Calculated properties

Compound & Symmetry & System & Method & Remark & CBM depth below vacuum [eV] & observed \\
\hline
CdP$_2$Sn(11$\bar{2}$0) slab & R3m & thickness t = 4.2 Å & PBE+D3(BJ) & - & 4.1 & CdP2Sn (chalcopyrite, I-42d): electron affinity 4.41 eV \\
Ge4TeSe3 & - & sheet & LDA & - & 3.5 & - \\
As$_2$Ga$_3$P(100) slab & I$\bar{4}$m2 & thickness t = 8.0 Å & PBEsol & - & 4.1 & - \\
BiSbSe$_3$ & R3m & sheet, 2L & LDA & - & 5.2 & - \\
wurtzite InP(10$\bar{1}$0) slab & - & thickness t = 3.6 Å & PBE+D3 & - & 3.6 & InP (F-43m): electron affinity 4.5 eV \\
GaAlSb2 & R3m & (11-20) surface, 8.7 Å film & PBEsol & - & 4.1 & - \\
AsBrW & - & P atom occupying an As lattice site (P$_\text{As}$) in a sheet, biaxial ε$_∥$ = +2%, doping level 1 in 12 & HSE06 & doubtful & 4.8 & - \\
Al$_2$AsInP$_2$(11$\bar{2}$0) slab & P3m1 & thickness t = 4.0 Å & LDA & - & 4.1 & - \\
GeSi$_2$Sn(11$\bar{2}$0) slab & R3m & 8.1 Å thick hydrogen-passivated film & PBEsol & - & 3.5 & - \\
CdGeSrTe$_4$ & - & (100) film, slab thickness of about 13 Å, surface indexed in the ordered cell & r2SCAN & - & 4.8 & - \\
chalcopyrite AgGaSe2 & I-42d & (110) surface, 4.2 Å film & HSE06 & - & 3.4 & - \\
Br$_2$Cl$_3$Cs$_3$IRb$_3$(100) slab & Cmm2 & thickness t = 8.7 Å & PBE & - & 0.6 & - \\
wurtzite CSi(11$\bar{2}$0) slab & - & 6.2 Å thick hydrogen-passivated film & r2SCAN & - & 1.6 & - \\
GePbSSe(010) slab & Pmn2$_1$ & thickness t = 11.5 Å & PBEsol & - & 3.0 & - \\
B$_4$N$_3$P & - & sheet & PBE & - & 2.4 & - \\
Al$_4$As$_3$Sb(010) slab & Cm & thickness t = 4.1 Å & PBE & - & 3.7 & - \\